Within DFT-r2SCAN, MnCo in P4/nmm is found to have a nearest-neighbour spacing d(Co–Co) of 2.42 angstrom and a first-neighbor distance r(Mn–Co) of 2.55 angstrom.

Ta3S2 in Aem2 was studied in r2SCAN + spin-orbit coupling (remark: The undoped crystal's own electrons and holes change the coefficient by 10 μV/K or more up to 10²⁰ per cm³ at 300 K, up to 10²⁰ at 600 K and up to 10²¹ at 900 K, and the second set's often at heavier doping and lower temperature too. Those values hang on the overlap, and on giving electrons and holes the same relaxation time. r2SCAN can close a real gap), where its S_undoped(300 K) equals 5 μV/K and its S_undoped(600 K) equals 8 μV/K.

Within r2SCAN + spin-orbit coupling, V3Cr2Al2 in R-3m is found to have a chromium orbital moment m_orb for S ∥ c of -0.009 μ_B and an orbital magnetic moment of chromium with spins along the a axis of -0.007 μ_B.

Within r2SCAN with HSE06 band edges, Al on Zr's site in Sr7Zr(BO3)6 in R-3 (in the growth that favours it most) (remark: further charges may be stable) is found to have a defect formation energy at mid-gap of -0.40 eV.

Zr3CoP2 in P2_1/m was studied in DFT-r2SCAN, where its N(E_F) equals 0.46 per eV per atom.

Within r2SCAN with HSE06 band edges, the Ag interstitial in B-ditantalum pentoxide (in the growth environment that most promotes this defect) (remark: further charges may be stable) is found to have a formation energy (charge +1, Fermi level at VBM) of -0.76 eV.

Within DFT-r2SCAN, BaIrN in P42/mmc is found to have a fraction of daylight transmitted by a 10-nm-thick film of 49 %.

Cu9Au2Zn in P4/mmm was studied in DFT-r2SCAN, where its V_zz(Au) equals -0.15 ×10²¹ V/m², its η of the EFG at Au equals 0.00, its absolute value of eQV_zz/h at the gold nucleus equals 1.95 MHz and its highest ν_NQR(Au) equals 0.976 MHz.

Within DFT-r2SCAN, amorphous TiZrSi (atomic ratio Ti:Zr:Si = 43:30:27) (remark: a learned potential made the glass; the density missed its lab check) is found to have a mean coordination by solid-angle shells of 11.883 and a mean bond length by solid-angle shells of 2.942 Å.

Na2RhO3 in C2/m was studied in DFT-HSE06, where its maximum absolute local magnetic moment on Rh (atomic-sphere integration) equals 0.59 μ_B and its maximum absolute local magnetic moment on O (atomic-sphere integration) equals 0.11 μ_B.

Ibam SiSe2(110) on Pnma CsPbBr3(010) was studied in r2SCAN+rVV10 with HSE06 band edges (remark: this method missed its lab check), where its conduction band offset ΔE_c (positive if lower in CsPbBr3) equals 0.48 eV.

Within r2SCAN+U, Zn2NiV3O8 in C2 is found to have a square root of the per-axis mean-square displacement (MSD) of Zn at 0 K of 0.041 angstrom, a square root of the per-axis mean-square displacement (MSD) of Ni at 0 K of 0.039 angstrom, a square root of the per-axis mean-square displacement (MSD) of V at 0 K of 0.039 angstrom and a square root of the per-axis mean-square displacement (MSD) of O at 0 K of 0.052 angstrom.